Computed values

Calculations on a (001) slab of B27 FeB (7.9 Å film) with r2SCAN (remark: doubtful: it includes the strain energy of another functional's geometry) yield a surface energy of 2.41 J/m2.